Simulation summary

| Crystal | Symmetry | Functional | V/N [Å3/atom] |
|---|---|---|---|
| KNaTiF6 | F-43m, #216 | GGA-PBE | 16.5 |